CsMnO6Os (P312) by DFT-PBEsol => density of states within about 0.4 eV of the Fermi energy 0.343 states/eV per atom, DOS spin polarization near EF -0.53 %, largest single-site spin moment (m_max) 2.191 Bohr magnetons
AlHfPd6 (Cmmm), Cmmm ordered phase by PET-MAD-S 1.6 (machine-learned potential) => formation energy per atom -0.76 eV per atom
Ti3AlN (Pm-3m), -3% biaxial strain in the (111) plane by PET-OMAD-S (machine-learned potential) => average volume per atom 13.2 Å^3/atom
mercury telluride (HgTe) (P63/mmc), at p = 0.5 GPa by DFT-PBEsol (remark: doubtful) => average band velocity magnitude at EF 3.497 10⁵ m/s